{"formula": "Co(CO)(NO)(PH3)⁻ formation through loss of neutral CO in DEA to gaseous Co(CO)2(NO)(PH3)", "xc": "r2SCAN-D4//ωB97X-D3(BJ)", "remark": "not checked against measurements", "thermochemical threshold energy at 0 K [eV]": 0.64}
{"formula": "gas-phase EI fragmentation pathway Si(O)HBr + e⁻ → SiHBr + O⁺ + 2e⁻", "xc": "ωB97M-V//ωB97X-D3(BJ)", "remark": "not checked against measurements", "thermochemical threshold energy at 0 K [eV]": 19.70}
{"formula": "Si(NiPr2)(g) + e⁻ → Si(g) + NiPr2⁻(g)", "xc": "B2GP-PLYP-D3(BJ)//ωB97X-D3(BJ)", "remark": "not checked against measurements", "thermochemical threshold energy at 0 K [eV]": 3.15}
{"formula": "the gas-phase ion-pair formation e⁻ + LaBr → La⁺ + Br⁻ + e⁻", "xc": "PBE0-D3(BJ)//ωB97X-D3(BJ)", "remark": "not checked against measurements; a ground state's spin is unsure; an atom's spin-orbit lowering may be too small", "thermochemical threshold energy at 0 K [eV]": 6.70}